Calculated properties

AlIn3B2P2As4 (C2)
functional: PBE+D3(BJ)
remark: doubtful: it includes the strain energy of another functional's geometry
enthalpy of mixing ΔH_mix from the I-4m2 end members In2BPAs2 and Al2BPAs2: 3.697 meV atom⁻¹